First-principles data

CsCl-type RuSi [Pm-3m], Ca at the Ru position (CaRu), substituted fraction x = 1/16 by HSE06 -> substitution energy 5.43 eV